Computed values

cubic Mn2FeGe in F-43m by DFT-PBEsol (remark: doubtful) -> lowest Γ-point phonon frequency excluding acoustic modes (imaginary reported as negative) 232.2 cm⁻¹
tetragonal K2CdGeO4 in I-4 by DFT-PBEsol -> lowest Γ-point phonon frequency excluding acoustic modes (imaginary reported as negative) 77.19 cm⁻¹
tetragonal BaAg2GaGe in P4/nmm by DFT-PBEsol -> lowest Γ-point phonon frequency excluding acoustic modes (imaginary reported as negative) 40.38 cm⁻¹
Ni5Si in Cmmm by DFT-PBEsol -> lowest Γ-point phonon frequency excluding acoustic modes (imaginary reported as negative) 186.3 cm⁻¹